Calculated properties

r2SCAN with HSE06 band edges run on trigonal FOY, arsenic interstitial (remark: a lower state may be missing) finished: 0–0 transition energy for hole capture starting from charge state -1 = 3.48 eV, lattice reorganization energy λ (h⁺ capture, initial q = -1) = 1.25 eV, mean phonon energy ħω for hole capture at q = -1 = 45 meV, classical hole capture barrier from the configuration coordinate diagram (initial charge -1) = 0.99 eV, spectral width of the emission at room temperature (h⁺ capture, initial q = -1) = 0.67 eV
HSE run on SeZn, boron interstitial (remark: a lower state may be missing; a charge may not be stable; this method missed its lab check on levels) finished: 0–0 transition energy for hole capture starting from charge state 0 = 1.99 eV, lattice reorganization energy λ (h⁺ capture, initial q = 0) = 1.14 eV, Eem (radiative h⁺ capture, initial charge 0) = 0.85 eV, spectral width of the emission at room temperature (h⁺ capture, initial q = 0) = 0.60 eV
r2SCAN+rVV10 with HSE06 band edges run on monoclinic As₂Te₃, tungsten substitutional on arsenic, Wyckoff position 4i, 6-fold coordinated by Te, average bond length 2.87 Å (remark: a charge may not be stable; this method missed its lab check on levels) finished: no-phonon line energy for electron trapping by the defect in charge state +2 = 0.58 eV, lattice relaxation energy for electron capture by the +2 charge state = 0.11 eV, mean phonon energy Eph for capture of an electron by the +2 charge state = 13 meV, Huang–Rhys factor (lower bound) for electron capture in the +2 charge state = 8.4, classical activation energy for non-radiative electron capture by a centre of charge +2 = 0.48 eV, PL FWHM (300 K, electron capture, initial charge +2) = 0.18 eV
DD-RSH-CAM run on ferroelectric LiO₃Ta, zinc substitutional on lithium (remark: this method missed its lab check on levels) finished: 0–0 transition energy for hole capture starting from charge state 0 = 6.17 eV, lattice reorganization energy λ (h⁺ capture, initial q = 0) = 0.77 eV, mean phonon energy ħω for hole capture at q = 0 = 96 meV, HR factor S, lower limit (h⁺ capture, charge state 0) = 8.0, classical hole capture barrier from the configuration coordinate diagram (initial charge 0) = 9.42 eV, Eem (radiative h⁺ capture, initial charge 0) = 5.39 eV
r2SCAN+rVV10 with HSE06 band edges run on 1T-HfS2 (P-3m1), Sn on Hf's site (remark: a charge may not be stable) finished: 0–0 transition energy for hole capture starting from charge state -1 = 1.51 eV, lattice reorganization energy λ (h⁺ capture, initial q = -1) = 0.30 eV, mean phonon energy ħω for hole capture at q = -1 = 34 meV, HR factor S, lower limit (h⁺ capture, charge state -1) = 8.8, classical hole capture barrier from the configuration coordinate diagram (initial charge -1) = 1.24 eV, spectral width of the emission at room temperature (h⁺ capture, initial q = -1) = 0.31 eV
r2SCAN with HSE06 band edges + a polaron self-interaction correction run on α-Si3N4 (P31c), Sr on Si's site, on the 6c site with 4 N neighbours at a mean 1.74 Å (remark: a charge may not be stable) finished: no-phonon line energy for electron trapping by the defect in charge state -1 = 2.96 eV, lattice relaxation energy for electron capture by the -1 charge state = 0.88 eV, mean phonon energy Eph for capture of an electron by the -1 charge state = 91 meV, Huang–Rhys factor (lower bound) for electron capture in the -1 charge state = 9.7, classical activation energy for non-radiative electron capture by a centre of charge -1 = 1.23 eV, PL FWHM (300 K, electron capture, initial charge -1) = 0.69 eV
r2SCAN with HSE06 band edges run on ordered In₀.₁₂₅Al₀.₈₇₅N (Cm, No. 8), cobalt substitutional on indium, chemically ordered alloy (remark: this method missed its lab check on levels) finished: 0–0 transition energy for hole capture starting from charge state -1 = 2.46 eV, lattice reorganization energy λ (h⁺ capture, initial q = -1) = 0.52 eV, mean phonon energy ħω for hole capture at q = -1 = 84 meV, HR factor S, lower limit (h⁺ capture, charge state -1) = 6.1, classical hole capture barrier from the configuration coordinate diagram (initial charge -1) = 1.81 eV, spectral width of the emission at room temperature (h⁺ capture, initial q = -1) = 0.51 eV
DD-RSH-CAM run on O₂Zr (P4₂/nmc, No. 137), ruthenium interstitial (remark: a lower state may be missing; this method missed its lab check on levels) finished: no-phonon line energy for electron trapping by the defect in charge state +3 = 3.90 eV, lattice relaxation energy for electron capture by the +3 charge state = 1.00 eV, mean phonon energy Eph for capture of an electron by the +3 charge state = 69 meV, Huang–Rhys factor (lower bound) for electron capture in the +3 charge state = 14.5, classical activation energy for non-radiative electron capture by a centre of charge +3 = 2.10 eV, photoluminescence peak energy for radiative recombination of a conduction-band electron with the defect in charge state +3 = 2.90 eV
HSE run on c-BN, carbon substitutional on nitrogen (remark: not checked against measurements) finished: no-phonon line energy for electron trapping by the defect in charge state 0 = 4.73 eV, lattice relaxation energy for electron capture by the 0 charge state = 0.70 eV, mean phonon energy Eph for capture of an electron by the 0 charge state = 138 meV, Huang–Rhys factor (lower bound) for electron capture in the 0 charge state = 5.0, classical activation energy for non-radiative electron capture by a centre of charge 0 = 5.85 eV, photoluminescence peak energy for radiative recombination of a conduction-band electron with the defect in charge state 0 = 4.03 eV
r2SCAN with HSE06 band edges run on HfZrO4 (P-1), interstitial Ti, an ordered alloy (remark: a lower state may be missing; an unsure finite-size correction) finished: no-phonon line energy for electron trapping by the defect in charge state +4 = 2.95 eV, lattice relaxation energy for electron capture by the +4 charge state = 1.15 eV, mean phonon energy Eph for capture of an electron by the +4 charge state = 64 meV, Huang–Rhys factor (lower bound) for electron capture in the +4 charge state = 17.9, classical activation energy for non-radiative electron capture by a centre of charge +4 = 0.70 eV, PL FWHM (300 K, electron capture, initial charge +4) = 0.70 eV
r2SCAN+rVV10 with HSE06 band edges run on hexagonal CdSe, oxygen interstitial (remark: a lower state may be missing) finished: no-phonon line energy for electron trapping by the defect in charge state +1 = 1.37 eV, lattice relaxation energy for electron capture by the +1 charge state = 0.41 eV, mean phonon energy Eph for capture of an electron by the +1 charge state = 39 meV, classical activation energy for non-radiative electron capture by a centre of charge +1 = 0.57 eV, PL FWHM (300 K, electron capture, initial charge +1) = 0.37 eV
r2SCAN with HSE06 band edges run on HfO2 (Pca21), As on Hf's site (remark: this method missed its lab check on levels) finished: no-phonon line energy for electron trapping by the defect in charge state +1 = 3.34 eV, lattice relaxation energy for electron capture by the +1 charge state = 2.10 eV, mean phonon energy Eph for capture of an electron by the +1 charge state = 55 meV, Huang–Rhys factor (lower bound) for electron capture in the +1 charge state = 38.4, classical activation energy for non-radiative electron capture by a centre of charge +1 = 0.18 eV, PL FWHM (300 K, electron capture, initial charge +1) = 0.90 eV
HSE run on 3C-CSi (F4̄3m, No. 216), platinum interstitial (remark: a lower state may be missing; this method missed its lab check on levels) finished: 0–0 transition energy for hole capture starting from charge state 0 = 1.18 eV, lattice reorganization energy λ (h⁺ capture, initial q = 0) = 0.32 eV, mean phonon energy ħω for hole capture at q = 0 = 72 meV, HR factor S, lower limit (h⁺ capture, charge state 0) = 4.5, classical hole capture barrier from the configuration coordinate diagram (initial charge 0) = 0.57 eV, Eem (radiative h⁺ capture, initial charge 0) = 0.86 eV
DD-RSH-CAM run on ZnInGaO4 (R3m), interstitial Mn (remark: a lower state may be missing; the guest may have taken a host atom's site; this method missed its lab check on levels) finished: no-phonon line energy for electron trapping by the defect in charge state +3 = 2.29 eV, lattice relaxation energy for electron capture by the +3 charge state = 1.63 eV
HSE run on normal spinel Al₂MgO₄, boron substitutional on magnesium (remark: a lower state may be missing; a charge may not be stable; this method missed its lab check on levels) finished: 0–0 transition energy for hole capture starting from charge state 0 = 6.77 eV, lattice reorganization energy λ (h⁺ capture, initial q = 0) = 2.65 eV, mean phonon energy ħω for hole capture at q = 0 = 90 meV, HR factor S, lower limit (h⁺ capture, charge state 0) = 29.5, classical hole capture barrier from the configuration coordinate diagram (initial charge 0) = 1.60 eV, Eem (radiative h⁺ capture, initial charge 0) = 4.12 eV
r2SCAN with HSE06 band edges run on GaAl7N8 (Cm), Ta on Ga's site, an ordered alloy finished: 0–0 transition energy for hole capture starting from charge state +1 = 3.40 eV, lattice reorganization energy λ (h⁺ capture, initial q = +1) = 0.77 eV, mean phonon energy ħω for hole capture at q = +1 = 86 meV, HR factor S, lower limit (h⁺ capture, charge state +1) = 9.0, classical hole capture barrier from the configuration coordinate diagram (initial charge +1) = 2.23 eV, spectral width of the emission at room temperature (h⁺ capture, initial q = +1) = 0.63 eV